Simulation summary

Compound; Space group; System; Method; Calculated widest gap near the Fermi level [eV]; Calculated gap between filled and empty levels [eV]
marcasite FeS2; Pnnm; Br substituting for S, under +2% of biaxial strain in the (001) plane, 1 in 16; PBE; 0.354; 0.000